Calculated properties

Calculations on a (001)-oriented surface of potassium tetrafluoropalladate(II) (C2/m) with r2SCAN+rVV10 (remark: about 0.9 eV more on a face of like energy) yield an electron affinity Eea calculated with a semilocal XC functional of 2.75 eV and an ionisation potential from a semi-local functional of 5.26 eV.